Calculated properties

Neutral V_Bi (site 3 of 3) in Ge₄Bi₃InTe₁₀ (#6) (36-atom host supercell, chemical potentials taken from the elemental phases) was studied in rVV10, where its formation energy equals 1.09 eV.